rev-vdW-DF2 gives Ge substituting for Te in PtTe (R-3m) (1 in 14) (remark: doubtful: it includes the strain energy of another functional's geometry) a ΔE$_{sub}$ of 0.23 eV.

HSE06 hybrid DFT predicts that a neutral P interstitial in BaGaO8P2 (C2/m, No. 12) (36-atom cell, from the pure elements) (remark: doubtful: it includes the strain energy of another functional's geometry) has a ΔE$_f$ of -7.16 eV.

DFT (PBEsol) predicts that Cu$_3$In$_2$ (P-3m1, No. 164) has an average volume per atom of 16.3 Å3/atom.

r2SCAN meta-GGA gives a vanadium-on-cadmium substitution in CdAs$_2$ (I4$_1$22, No. 98) (1/16 substitution) a ΔE$_{sub}$ of 0.87 eV.

r²SCAN+rVV10+SOC predicts that the (10-11) surface plane of RhPt$_4$ (R-3m, No. 166) (9.5 Å slab) has a DOS near E$_F$ (about ±0.2 eV) of 1.606 states/eV per atom.

MACE-MPA-0 (machine-learned potential) predicts that the (010) surface of Cd3SSe2 (Cc) (12.7 Å film) has a surface formation energy of 0.28 J/m².

DFT (PBEsol) gives a chlorine-on-sulfur substitution (site 7 of 8) in ordered Mg$_{0.25}$Zn$_{0.75}$S (P3m1, No. 156) (1/24 substitution) (remark: doubtful) a total spin magnetic moment of the cell of 0.365 μ_B and a highest spin moment of any atom of 0.010 μ_B.

r²SCAN+SOC gives the (001) surface plane of BaPdZn$_2$ (Cmcm, No. 63) (7.6 Å slab) a DOS near E$_F$ (about ±0.2 eV) of 0.427 states/eV per atom.

HSE06 hybrid DFT predicts that ordered Cd$_{0.75}$Zn$_{0.25}$Se$_{0.625}$Te$_{0.375}$ (P3m1, No. 156) has a calculated largest gap near E$_F$ of 0.887 eV and a calculated E$_{LUMO}$ − E$_{HOMO}$ of 0.887 eV.

PET-MAD-S 1.6 (machine-learned potential) predicts that an arsenic-on-germanium substitution in A15 Cr$_3$Ge (1/8 substitution) has a ΔE$_{sub}$ of -0.02 eV.

HSE06 hybrid DFT predicts that a neutral Al vacancy in Ti3AlN2 (P63/mmc) (48-atom cell) has a DOS near E$_F$ (about ±0.4 eV) of 0.412 states/eV per atom.

DFT (PBEsol) gives YGaO$_3$ (R-3c, No. 167) an electron band mass of 0.51 m₀.

DFT (PBEsol) gives the (001) surface plane of FeSi-type CrGe (7.1 Å slab) (remark: doubtful) a calculated electronic band gap of 0.00 eV.

AM05 gives the (110) surface plane of Au$_8$Ag$_3$In$_2$ (Cmmm, No. 65) (7.0 Å slab) a DOS near E$_F$ (about ±0.2 eV) of 0.346 states/eV per atom.

r2SCAN meta-GGA gives the (100) surface of ZrPd2Cu (I4/mmm) (3.9 Å film) a mean nearest-neighbor separation of 2.705 Å, a z$_{max}$ − z$_{min}$ of the slab's atomic positions of 1.957 Å and a minimum interatomic distance of 2.696 Å.

SOGGA predicts that a chlorine-on-oxygen substitution (site 1 of 2) in NaCoNi$_2$O$_6$ (C2/m, No. 12) (1/30 substitution) (remark: doubtful: it includes the strain energy of another functional's geometry) has a ΔE$_{sub}$ of 1.30 eV.